DFT results

| crystal | space group | method | lowest zone-centre optic mode frequency (negative when imaginary) [1/cm] |
|---|---|---|---|
| ZrTiN2O | Cc | MACE-MPA-0 (machine-learned potential) | 147.1 |
| gold indium antimonide AuIn<sub>2</sub>Sb<sub>2</sub> | P2/c | PET-OMAD-S (machine-learned potential) | 26.07 |
| ScSbSeTe<sub>2</sub> | R3m | DFT (LDA) | 55.38 |
| intermetallic Ni<sub>2</sub>Cu<sub>3</sub> | C2/m | MEAM (force field) | 178.3 |
| PbSn<sub>4</sub>SeTe<sub>4</sub> | I4mm | PET-MAD-S 1.6 (machine-learned potential) | -79.16 |
| zirconium titanium nitride ZrTi<sub>2</sub>N<sub>3</sub> | Immm | MACE-MPA-0 (machine-learned potential) | 138.4 |
| intermetallic PtNi<sub>3</sub>Al<sub>4</sub> | Cmmm | DFT-PBEsol | 96.74 |
| iron nickel arsenide FeNiAs<sub>4</sub> | R-3m | PET-OMat-S (machine-learned potential) | 84.59 |